Calculated properties

orthorhombic ordered Hg0.25Mg0.75Te (space group #38), uniaxial [001] strain of -2%; DFT-r2SCAN; a-axis length: 4.643 angstrom; unit-cell parameter b: 9.256 angstrom; lattice constant c: 12.68 angstrom; density ρ: 4.779 g/cm³; mean distance to the closest neighbouring atom: 2.799 angstrom; shortest Hg–X distance (X in the first shell): 2.842 angstrom
orthorhombic ordered Cd0.5Zn0.5S (space group #31); DFT-HSE06; calculated energy band gap: 2.6 eV
NiSnO3 (space group R3c); PET-OMat-S (machine-learned potential) (remark: not the ground state); elastic tensor component C44: 88.50 GPa; VRH Poisson's ratio: 0.286; isotropic aggregate V_P: 6.510 km/s; transverse elastic wave velocity in the polycrystal: 3.561 km/s; elastic-constant Debye temperature T_D: 525.1 K
tetragonal BeHgC4N4S4 (space group #82); vdW-DF3-opt1; average electron effective mass: 1.99 m₀
rhombohedral carbon dioxide (CO2) (space group #166); QSGW; calculated E_g (direct): 12.93 eV
Mg2CdTeSe2 (space group Cc); DFT (LDA); ΔH_mix relative to Mg2CdTe3 (Cc) and Mg2CdSe3 (Cc): 11.91 meV per atom
rhombohedral WMoBaK2O8 (space group #160); GW (G0W0@PBEsol); calculated energy band gap: 6.9 eV
orthorhombic Sc2YLaSb2 (space group #74); DFT-r2SCAN; density ρ: 5.706 g/cm³; mean distance to the closest neighbouring atom: 3.108 angstrom; a-axis length: 6.251 angstrom; unit-cell parameter b: 6.262 angstrom; lattice constant c: 16.69 angstrom; average distance between Y and its 5 nearest neighbours: 3.234 angstrom